Simulation summary

ZnSiAsP (space group Cc) was studied in DD-RSH-CAM with spin-orbit coupling, where its theoretical excess of the least direct gap over the band gap by DD-RSH-CAM equals 0.00 eV.
LiGaSe2 (space group Pna21) was studied in DD-RSH-CAM with spin-orbit coupling, where its theoretical excess of the least direct gap over the band gap by DD-RSH-CAM equals 0.00 eV.
SrZrTeO6 (space group P312) was studied in DD-RSH-CAM with spin-orbit coupling, where its theoretical excess of the least direct gap over the band gap by DD-RSH-CAM equals 0.06 eV.
Within DD-RSH-CAM with spin-orbit coupling, Ge2SeS2 (space group Cc, no. 9) is found to have a theoretical excess of the least direct gap over the band gap by DD-RSH-CAM of 0.31 eV.
Within DD-RSH-CAM with spin-orbit coupling, MoSi2-type OsAl2 is found to have a theoretical excess of the least direct gap over the band gap by DD-RSH-CAM of 0.99 eV.
Within DD-RSH-CAM with spin-orbit coupling, Nb2O5 (space group C2, no. 5) is found to have a theoretical excess of the least direct gap over the band gap by DD-RSH-CAM of 0.61 eV.
Within DD-RSH-CAM with spin-orbit coupling, Be2SnGeP4 (space group I-4, no. 82) is found to have a theoretical excess of the least direct gap over the band gap by DD-RSH-CAM of 0.16 eV.
AlGeP (space group P3m1) was studied in DD-RSH-CAM with spin-orbit coupling, where its theoretical excess of the least direct gap over the band gap by DD-RSH-CAM equals 0.58 eV.
Within DD-RSH-CAM with spin-orbit coupling, MgHgTe2 (space group I-42d, no. 122) is found to have a theoretical excess of the least direct gap over the band gap by DD-RSH-CAM of 0.00 eV.
ilmenite-type ZnGeO3 was studied in DD-RSH-CAM with spin-orbit coupling, where its theoretical excess of the least direct gap over the band gap by DD-RSH-CAM equals 0.21 eV.
Ba2GeSi3O10 (space group P2_1, no. 4) was studied in DD-RSH-CAM with spin-orbit coupling, where its theoretical excess of the least direct gap over the band gap by DD-RSH-CAM equals 0.09 eV.